Calculated properties

Crystal  Space group  Case  Method  Volume [Å³/atom]
FeSi-type ruthenium monosilicide  P2_13  (111) in-plane biaxial strain of -1%  r²SCAN  12.9